Calculated properties

Crystal  Symmetry  System  Method  Remark  Result
CaMgO8Sc4  R3m  Ba-on-Ca substitution, substituted fraction x = 1/4  HSE06  -  theoretical largest eigenvalue gap in the neighborhood of the Fermi level 5.207 eV; theoretical HOMO-LUMO gap 5.207 eV
SeTa2Te2  C2/m  2D sheet, 1-layer slab  r2SCAN+D3(BJ)  -  cleavage energy Ecl 0.49 J/m^2
AlGaPdPtZr2  Amm2  -  GGA-PBEsol  -  near-Fermi-level density of states (DOS, window half-width ≈ 0.4 eV) 0.568 states/eV per atom; ΔH_mix relative to Zr2PtPdGa2 (P-6m2) and Zr2PtPdAl2 (P-6m2) 9.467 meV/atom
F3Ni  -  film with its surfaces parallel to the (11-20) planes, ca. 10 Å thick, outermost fluorine exchanged for bromine  HSE06  doubtful  theoretical bandgap energy 0.90 eV
ordered BiSb2O4Br0.5Cl0.5  I4/mmm  -  GGA-PBEsol  -  hole effective mass mh* harmonically averaged over directions 0.713 m0; modulus of rigidity (Hill average) 39.32 GPa; Young's modulus (Voigt–Reuss–Hill average) 100.8 GPa; elastic tensor component C11 211.9 GPa; elastic tensor component C12 45.07 GPa; elastic tensor component C13 36.62 GPa
GeSi5  P2/c  neutral Si-on-Ge antisite defect, 48-atom supercell, Ge-rich conditions  HSE06  doubtful: it includes the strain energy of another functional's geometry  E_form -0.04 eV
RuV4W  -  film with its surfaces parallel to the (110) planes, ca. 8 Å thick, outermost ruthenium exchanged for osmium  HSE06  -  near-Fermi-level density of states (DOS, window half-width ≈ 0.2 eV) 0.619 states/eV per atom
ordered ScTe0.5S0.5  P63/mmc  -  r²SCAN  -  volume per atom 21.0 A^3/atom